Computed values

| crystal | symmetry | method | maximum ρλ over the transport axes [×10⁻¹⁶ Ω m²] |
|---|---|---|---|
| monoclinic Ba4Pd2Ag | Cm | r2SCAN meta-GGA | 68.3 |
| monoclinic AgTe | C2/m | r²SCAN+rVV10 | 30.1 |